Simulation summary

Zr-Pt compound ZrPt₃ [I4/mmm] by DFT-r2SCAN → net moment 0.00 μB/atom
lithium cobalt fluoride (LiCoF₄) [Cmmm], no spin by r²SCAN+U → energy of formation -2.44 eV/atom